- magnesium zinc titanium oxide (MgZnTi2O6) (space group C2/c, #15): r²SCAN bulk elastic modulus 115 GPa
- calcium mercury oxide (CaHgO2) (space group R-3m, #166): r²SCAN bulk elastic modulus 77 GPa
- intermetallic Sc5ZrIn6 (space group Immm, #71): r²SCAN bulk elastic modulus 76 GPa
- intermetallic BaSr2In9 (space group R-3m, #166): r²SCAN bulk elastic modulus 39 GPa
- cobalt boride (Co5B16) (space group Pmma, #51): r²SCAN bulk elastic modulus 275 GPa
- zinc indium oxide (Zn3In2O6) (space group P1, #1): r²SCAN bulk elastic modulus 148 GPa
- yttrium molybdenum oxide (Y2MoO6) (space group I41/acd, #142): r²SCAN bulk elastic modulus 124 GPa
- intermetallic Sr5Zn2Bi (space group I4/mcm, #140): r²SCAN bulk elastic modulus 25 GPa
- intermetallic CaRhPdGa2 (space group I-4m2, #119): r²SCAN bulk elastic modulus 96 GPa
- intermetallic YMg3Pd (space group P21/m, #11): r²SCAN bulk elastic modulus 54 GPa
- Y3GaTe2 (space group Immm): r2SCAN+rVV10 bulk elastic modulus 63 GPa
- HfBa2SeS3 (space group Immm, #71): r2SCAN+rVV10 bulk elastic modulus 61 GPa
- vanadium gold nitride (V2AuN) (space group R-3m, #166): r²SCAN bulk elastic modulus 196 GPa
- barium cobalt rhenium oxide (Ba4CoRe2O12) (space group R-3m, #166): r2SCAN+U bulk elastic modulus 108 GPa
- scandium molybdenum boride (ScMo2B2) (space group P4/mbm, #127): r²SCAN bulk elastic modulus 229 GPa
- MnAgZn3 (space group Cmcm): r²SCAN bulk elastic modulus 100 GPa
- NdK3As2S8 (space group C2/c, #15): r2SCAN+rVV10 bulk elastic modulus 19 GPa
- Mg2Au2Zn (space group Immm): r²SCAN bulk elastic modulus 86 GPa
- calcium palladium copper germanide (CaPdCuGe2) (space group I-4m2, #119): r²SCAN bulk elastic modulus 92 GPa
- K2MnSO4F3 (space group P21/c, #14): r2SCAN+U bulk elastic modulus 33 GPa
- C15H16O2S (space group P-1, #2): r2SCAN+rVV10 bulk elastic modulus 12 GPa
- Cr2AlSi3 (space group P4mm): r²SCAN bulk elastic modulus 189 GPa
- lanthanum tin oxide (La4Sn2O) (space group I4/mmm, #139): r²SCAN bulk elastic modulus 62 GPa
- intermetallic NiRh3Pt4 (space group I4/mmm, #139): r²SCAN bulk elastic modulus 250 GPa